{"compound": "RbNaLiNiO2", "space_group": "I-4m2", "system": "with the lattice vectors of KNaLiNiO2", "method": "PBEsol", "average distance from each atom to its closest neighbor [angstrom]": 2.093, "mean Rb-site bond distance (CN = 22) [angstrom]": 3.261}
{"compound": "La2Sc6SbAs7", "space_group": "Imm2", "method": "r2SCAN", "formation energy per atom [eV atom⁻¹]": -1.5}
{"compound": "LiCa2AlSe4", "space_group": "I-4", "method": "r2SCAN", "formation energy per atom [eV atom⁻¹]": -1.6}
{"compound": "MgAg2Zn", "space_group": "P4/mmm", "system": "with the lattice vectors of MgAg2Sn", "method": "LDA", "remark": "doubtful", "mean magnitude of the group velocity on the Fermi surface [10⁵ m/s]": 11.63}